formula & case & functional & remark & quadrupole coupling C_Q of ¹⁷O [MHz] \\
\hline
low-density amorphous structure of InGaZnO4 at 5.53 grams per cubic centimetre & O atom (bonded to 1 In and 2 Ga; 3.42 Å from the defect) at an O vacancy holding one H (charge -1; as H on metal; the missing O was bonded to 1 Ga and 2 Zn; nearest metals Ga at 1.8 Å, Zn at 2.1 Å, Zn at 2.6 Å, In at 2.9 Å and Ga at 3.1 Å) & HSE06 on r2SCAN geometries & such values missed their lab check; a learned potential made the glass; the structure isn't a minimum in HSE06; it may ionize in a larger cell; metals trap two of the electrons, and in HSE06 such forms are almost never as stable as charge +1; includes a lasting rearrangement of the glass & 4.32 \\